At the DFT-r2SCAN level, RhPd2PtGe2 (Pmc21) shows an absorption cross section per unit volume of a small sphere in water from 400 to 700 nm of 14 μm²/μm³ and an absorption cross section per unit volume of a small sphere in water from 700 to 1350 nm of 4.6 μm²/μm³.